| crystal | space group | system | functional | remark | result |
|---|---|---|---|---|---|
| D022 Ni3V | - | -0.8% uniaxial strain along [001] | HSE06 | - | density of states within about 0.2 eV of the Fermi energy 0.351 states/eV per atom; mean carrier speed at the Fermi energy 4.642 10⁵ m/s; strain-induced change in total energy 0.511 meV/atom; uniaxial stress (+ tensile, − compressive) -1.889 GPa |
| CuNiLa2C | P4/mmm, #123 | - | HSE06 | - | heat of formation -0.19 eV/atom |
| GeSbS3 | R3m, #160 | - | r2SCAN+rVV10 | - | incompressibility 39 GPa |
| ZrLiNaSe3 | C2/m, #12 | +1.6% biaxial strain in the (001) plane | HSE06 | - | distance from selenium to the furthest atom in its first coordination sphere 3.000 angstrom; perpendicular strain ε⊥ along the (001) normal -0.942 % |
| ZnRuNa2C6N6 | Fm-3m, #225 | - | PBEsol | without LO-TO splitting | top zone-centre optical mode 2199 1/cm |
| Sn2BaTl2Te4 | C2/m, #12 | +1.5% uniaxial strain along [010] | r2SCAN | - | strain-induced change in total energy 0.999 meV/atom; uniaxial stress (+ tensile, − compressive) 0.568 GPa |
| CdZn4Se4Te | Imm2 | - | PBEsol | without LO-TO splitting | top zone-centre optical mode 227 1/cm |
| YZrAg4 | Cmmm | - | PBEsol | - | volume per atom 19.4 Å3/atom |
| IrRuSc2 | P4/mmm, #123 | - | HSE06 | - | volume per atom 16.3 Å3/atom |
| NbCaP | P4/nmm, #129 | - | r2SCAN | - | ρ_calc 4.511 g/cm^3; mean nearest-neighbour distance 2.760 angstrom; a-axis lattice constant 3.975 angstrom; unit-cell parameter c 7.641 angstrom; mean distance d_avg of the 8 nearest atoms from the Nb site 2.735 angstrom |
| Al2Ag2TeS3 | C2, #5 | - | r2SCAN | doubtful | mh* (harmonic average over directions) 1.369 m_e |
| Sc6RhP2 | P-62m | - | HSE06 | - | calculated Eg 0.00 eV |
| Al3Rh | Cmcm, #63 | - | rMS-RPBEl | - | volume per atom 14.7 Å3/atom |
| B4CO4 | I-4, #82 | - | HSE06 | - | calculated Eg 7.04 eV |
| InNb2C | R-3m, #166 | on the lattice of Zr2InC | r2SCAN | - | (ρλ)_ab 12.48 10⁻¹⁶ Ω m²; c-axis resistivity scaling figure of merit (ρ0λ) 11.97 10⁻¹⁶ Ω m² |
| GaIn2N2As | P3m1, #156 | - | LDA | - | density of states within about 0.2 eV of the Fermi energy 0.206 states/eV per atom |
| ordered Si0.5Sn0.5 | Imm2, #44 | -4.5% uniaxial strain along [001] | r2SCAN | - | strain-induced change in total energy 13.62 meV/atom; uniaxial stress (+ tensile, − compressive) -3.310 GPa |
| Al2In3NP4 | R3m, #160 | - | rSCAN | doubtful: it includes the strain energy of another functional's geometry | heat of formation -0.44 eV/atom |
| Al2NiRh | Fm-3m, #225 | - | RPA@r2SCAN | doubtful: it includes the strain energy of another functional's geometry | total energy with respect to the P4/mmm structure 46.22 meV/atom |
| Nb2V3Al | R-3m | +2.4% biaxial strain in the (11-20) plane | r2SCAN | - | a-axis lattice constant 4.965 angstrom; unit-cell parameter c 13.45 angstrom; ρ_calc 6.507 g/cm^3; mean nearest-neighbour distance 2.606 angstrom; min. Nb–1NN distance 2.863 angstrom; distance from niobium to the furthest atom in its first coordination sphere 3.351 angstrom |
| Zr2S | P63/mmc, #194 | -1.5% uniaxial strain along [0001] | PBEsol | - | wavenumber of the lowest-lying optical phonon at the Brillouin zone centre (negative if imaginary) 79.65 1/cm |
| Pb2AcNaS4 | I4/mmm, #139 | - | r2SCAN | - | volume per atom 26.8 Å3/atom |
| RhZr2Mg | P4mm, #99 | - | PET-OMAD-S (machine-learned potential) | - | incompressibility 89 GPa |
| Pd2W | Immm, #71 | - | HSE06 | - | density of states within about 0.2 eV of the Fermi energy 0.409 states/eV per atom; mean carrier speed at the Fermi energy 6.645 10⁵ m/s; Voigt–Reuss–Hill shear modulus 119.8 GPa; VRH-averaged elastic modulus E 312.7 GPa; Poisson's ratio from the Hill-averaged bulk and shear moduli 0.305; longitudinal wave speed cL in a polycrystal 5.348 km/s |
| CdSiN2 | I-42d, #122 | -0.75% biaxial strain in the (001) plane | r2SCAN | - | calculated Eg 2.21 eV |
| Ga2InAsP2 | I-4m2, #119 | - | PET-MAD-S 1.6 (machine-learned potential) | - | second-order elastic constant C44 50.71 GPa; Poisson's ratio from the Hill-averaged bulk and shear moduli 0.258; Vickers hardness (empirical model) 5.868 GPa; longitudinal wave speed cL in a polycrystal 5.017 km/s; S-wave velocity of the polycrystalline material 2.866 km/s; θD^el 334.0 K |
| Sc2Ge2Te7 | C2/m, #12 | - | PBEsol | - | incompressibility 28 GPa |
| AgPdLaCa | F-43m, #216 | - | HSE06 | - | second-order elastic constant C44 19.10 GPa; Poisson's ratio from the Hill-averaged bulk and shear moduli 0.334; longitudinal wave speed cL in a polycrystal 3.538 km/s; S-wave velocity of the polycrystalline material 1.768 km/s; θD^el 201.3 K |
| ordered Mg0.2Cd0.8Se | I-4m2, #119 | - | N12-SX | - | calculated Eg^dir 1.875 eV |
| InHg2CuTe4 | Cm, #8 | - | mBEEF | - | calculated Eg 0.00 eV |
| TaAgCu4 | F-43m | - | r2SCAN+rVV10 | - | heat of formation 0.10 eV/atom |
| BiGa2Co4Nb4Sb | I-4, #82 | - | HSE06 | - | calculated Eg^dir 1.288 eV |